Simulation summary

According to HISS, near-interfacial V_O in an amorphous La<sub>2</sub>O<sub>3</sub>/HfO<sub>2</sub> bilayer, both layers amorphous (distance to interface 2 = 0.4 Å, in a-HfO<sub>2</sub>, nearest neighbors 3 × Hf, 1 × La) (remark: one site in one model; not converged with the cell's size; a lower structure may be missing; the same calculation in HSE06 missed its lab check) has an effective correlation energy U_eff at charge state +1 of -0.23 eV.
At the DD-PBE0 on HSE06 geometries level, C on O's site next to Si on Al's site in α-Al2O3 (R-3c) (charge 0, spin 1/2, about C1 symmetry, nucleus: Al with 5 O at 1.86 to 2.04 Å and 1 C at 2.00 Å, 2.0 Å from the atom with the most spin) shows a quadrupole coupling constant C<sub>Q</sub>(²⁷Al) of -11.2 MHz and a spin-up minus spin-down electron count in the atom's Voronoi cell of 0.024 electrons.
According to r2SCAN+rVV10, NF<sub>3</sub> at the mono-H-terminated Si(110) surface, one H per topmost Si (coverage 0.80 per nm², reacted: split into NHF2 (with H from the surface, unbound) and F (on Si), 1 F-N bond opened) (remark: not checked against measurements; other products may be lower) has a reactive adsorption energy from the gas (negative if exothermic) of -3.30 eV.
At the PBE0-D3(BJ)//ωB97X-D3(BJ) level, the post-reaction complex for the gas-phase ligand metathesis ZrF<sub>4</sub> + SiH<sub>2</sub>I<sub>2</sub> → ZrF<sub>3</sub>I + SiH<sub>2</sub>FI (singlet state) (remark: not checked against measurements) shows a relative enthalpy ΔH at 298 K (isolated reactants taken as zero) of -40.3 kJ mol⁻¹.
At the r²SCAN level, an O vacancy complexed with added hydrogen near the interface of a Si<sub>4</sub>O<sub>5</sub>N<sub>2</sub> film with its Si(001) substrate (1.5 Å into the a-Si<sub>4</sub>O<sub>5</sub>N<sub>2</sub> from interface 1) (remark: one site in one model; the passivant doesn't stay bonded at the defect; this method missed its lab check) shows a N-H bond length, charge state +1 of 1.035 angstrom, a harmonic N-H bond-stretching frequency, q = +1 of 3142 cm-1, a N-H stretching-mode wavenumber including anharmonicity, charge state +1 of 2894 cm-1, a harmonic N-D stretching-mode wavenumber in the +1 charge state of 2296 cm-1 and a N-D stretch frequency including anharmonicity, defect charge +1 of 2165 cm-1.
At the HSE06 on r2SCAN geometries level, a Ga atom (bonded to 4 O; 3.74 Å from the defect) at interstitial H (charge +1; as a hydroxyl; nearest metals Ga at 2.3 Å, Ga at 2.5 Å, Ga at 2.6 Å, Ga at 3.0 Å and Ga at 3.2 Å) in amorphous InGaO_x (In/Ga = 1/5) (remark: such values missed their lab check; a learned potential made the glass) shows a nuclear quadrupole coupling constant C_Q of ⁷¹Ga of 24.5 MHz.
At the ωB97M-V/SMD//B3LYP-D4 level, the solute Ge(OH)F<sub>2</sub>-SiH<sub>3</sub> in liquid H2O (prior to attack on the bond marked by the dash) shows a Wiberg bond order (WBO) of the germanium–silicon bond to the leaving group of 0.90, an IAO net charge q(Ge) of the central atom of 1.45 e, an IAO charge on the leaving Si of 0.47 e, a HOMO energy level (E<sub>HOMO</sub>) of -11.091 eV and a LUMO energy (may be a diffuse state) of 0.636 eV.
According to RPBE, diffusion of the pair of substitutional Ru and a vacancy on Al sites along the Σ3 (112)[1-10] symmetric tilt grain boundary in CsCl-type IrAl (remark: not checked against measurements; the defect's lowest form includes an antisite, and might come apart; a path might leave an antisite behind; not relaxed in its magnetic state) has a migration energy barrier in the [1-10] direction of 2.26 eV.
According to GGA-PBEsol, the hydrogen-containing Σ = 7 (321)[-111] symmetrical tilt boundary in face-centred cubic Ir (1.21 solutes per nm² of boundary) (remark: the same calculation in r2SCAN missed its lab check) has an E<sub>seg</sub> at the most stable site (reference: most stable site in bulk Ir, negative = bound) of -0.71 eV.
According to r2SCAN+rVV10, the reaction AsH* → As* + H* (decomposition of an adsorbed fragment; the group's H moves to a surface Ge atom that is two bonds from its site) bridging the two atoms of one dimer (Ge and Ge) on (001)-(2×1) surface of Ge, clean away from the reaction site (surface cell area 2.56 nm²) has a d(H–Ge) at the TS (bond formed) of 1.65 angstrom, a TS bond length of the As–H bond that is cleaved of 2.35 angstrom and a lower bound on the size of the imaginary frequency along the reaction coordinate at the TS of 526 cm-1.
According to HSE06 ΔSCF on r2SCAN geometries, a Zn atom (neighbours O at 1.98, 2.00, 2.02 and 2.02 Å; nearest metal Zn at 2.91 Å) in amorphous oxide with a metal composition of In:Ga:Zn = 1:1:2 (quenched structure 8, no defects) (remark: not checked against measurements; a learned potential made the glass) has a Zn 2p BE shift vs. mean Zn BE of the defect-free film of 0.40 eV.
According to ωB97M(2) with measured sublimation enthalpies and rev-vdW-DF2's formation energy of the solid, the reaction Sc(MeCp)3(g) + SiH3N(CH3)2(g) → ScSi(s) + 3 cyclo[C(CH2)CHCHCHCH](g) + CH3NCH2(g) + 7/2 H2(g) (remark: the same calculation in ωB97M-V missed its lab check) has a 298 K reaction enthalpy of 6.85 eV.